First-principles data

## Bi5 Er8 Pb3 Te24 (#8)
r²SCAN+rVV10 results
remark: 4f moments left out
net magnetic moment: 0.00 μB per atom

## C1 Ca1 Hf4 N4 (#166), (10-110) surface plane
r2SCAN results
remark: on (1 0 −1 10), N next to Ca, H to Ca and N
barrier to splitting adsorbed NH3 in r2SCAN: 0.68 eV
transition-state energy for splitting NH3 in r2SCAN: -0.22 eV

## Ag1 Te4 Th1 Y1 (#157)
r²SCAN+D4 results
volume: 35.3 Å³ per atom

## Al8 Nb3 Ti1 (#123)
r2SCAN results
density: 4.69 g/cm³
energy above competing phases: 39 meV/atom
cohesive energy: 4.82 eV/atom
states at Fermi level: 0.35 per eV per atom